DFT results

monoclinic ordered BiSbSe₁.₅Te₀.₂₅S₁.₂₅ (space group Pm) / PBE+D3(BJ) / enthalpy of mixing ΔH_mix from the R3m end members Bi₂Sb₂Se₃Te₃ and Bi₂Sb₂Se₃S₃ 6.225 meV per atom